Calculated properties

According to r²SCAN+rVV10, CaLaCuTeS2 (Cmcm) has an electron m* (∥ a) of 0.45 mₑ, an electron effective mass along [001] of 1.1 mₑ and an electron effective mass me* along the b direction of 2.4 mₑ.
According to r2SCAN, beta-WSi₂ has an in-plane (ab) electron effective mass of 0.41 mₑ and an electron effective mass along [001] of 0.37 mₑ.
According to r2SCAN, trigonal thallium erbium chromium oxide TlErCr₂O₈ (P-3m1) has an in-plane (ab) electron effective mass of 1.5 mₑ and an electron effective mass along [001] of 14 mₑ.
At the r²SCAN+rVV10 level, rhombohedral Rb₂BeGeBr₆ (R3) shows an in-plane (ab) electron effective mass of 0.47 mₑ and an electron effective mass along [001] of 0.54 mₑ.
At the r²SCAN+U+rVV10 level, trigonal cesium silver manganese bromide Cs₃AgMn₂Br₈ (P-3m1) shows an in-plane (ab) electron effective mass of 0.47 mₑ and an electron effective mass along [001] of 0.63 mₑ.
At the r2SCAN level, rhombohedral Rb₃AsF₆ (R3) shows an in-plane (ab) electron effective mass of 2.9 mₑ and an electron effective mass along [001] of 1.6 mₑ.
At the r2SCAN level, orthorhombic aluminum tin oxide Al₂SnO₅ (Cmcm) shows an electron effective mass along [001] of 0.36 mₑ, an electron m* (∥ a) of 0.42 mₑ and an electron effective mass me* along the b direction of 0.49 mₑ.
At the r²SCAN+rVV10 level, orthorhombic Cs₂NaAlBi₂ intermetallic (Ibam) shows an electron effective mass along [001] of 0.11 mₑ, an electron m* (∥ a) of 0.13 mₑ and an electron effective mass me* along the b direction of 0.16 mₑ.
According to r2SCAN, NaLa3GeS7 (P63) has an in-plane (ab) electron effective mass of 2.0 mₑ and an electron effective mass along [001] of 0.70 mₑ.
According to r²SCAN+rVV10, monoclinic cesium neptunium tin telluride Cs₂NpSnTe₄ (P2/m) has an electron effective mass at 4° from the a axis of 2.2 mₑ, an electron effective mass me* along the b direction of 4.5 mₑ and an electron effective mass in a direction tilted 4 degrees from the perpendicular to the ab plane of 23 mₑ.
According to r²SCAN+rVV10, trigonal La₂H₂ICl₃ (P3m1) has an in-plane (ab) electron effective mass of 3.2 mₑ.
At the r²SCAN+U level, monoclinic lithium manganese iron oxide Li₆MnFe₂O₆ (C2/m) shows an electron effective mass me* along the b direction of 3.6 mₑ, an effective electron mass m*e (∥ [101]) of 12 mₑ and an effective mass mn* for electrons 20° away from the c axis of 17 mₑ.
According to r2SCAN, orthorhombic potassium strontium vanadium oxide KSrVO₄ (Pnma) has an electron effective mass me* along the b direction of 12 mₑ, an electron m* (∥ a) of 13 mₑ and an electron effective mass along [001] of 18 mₑ.
At the r2SCAN level, PbVOF5 (Pbcm) shows an electron effective mass along [001] of 49 mₑ.
At the r2SCAN level, scheelite-type BaMoO4 (I41/a) shows an in-plane (ab) electron effective mass of 2.3 mₑ and an electron effective mass along [001] of 23 mₑ.
According to r2SCAN, tetragonal bismuth indium tin oxide BiInSnO₆ (P4₂nm) has an in-plane (ab) electron effective mass of 0.18 mₑ and an electron effective mass along [001] of 0.16 mₑ.